Calculated properties

Task: estimate the DFT (PBEsol) result for the (110) surface plane of SnSe [I4/mmm] (12.1 Å thick film).
Answer: density of states within about 0.2 eV of the Fermi level 0.130 states/eV per atom